Calculated properties

1. Sn5La8Te (space group I-4, tetragonal): r2SCAN G 25.8 GPa, elastic modulus (E) 66.0 GPa, transverse contraction ratio 0.28, ρ_calc 6.44 g/cm3, bulk modulus of elasticity 49.8 GPa, universal anisotropy index (5G_V/GR + KV/KR − 6) 0.22
2. Sn2CrBaF8 (space group P-1, triclinic): r2SCAN+U+rVV10 maximum sphere-projected spin moment 2.97 μB
3. Pt4Y3Ca (space group I4/mmm, tetragonal): r2SCAN average partial charge on calcium by Bader partitioning 1.36 e, average partial charge on yttrium by Bader partitioning 1.76 e, average partial charge on platinum by Bader partitioning -1.66 e
4. BaSnRuO6 (space group P-31c): r2SCAN (remark: elastically unstable) ρ_calc 5.36 g/cm3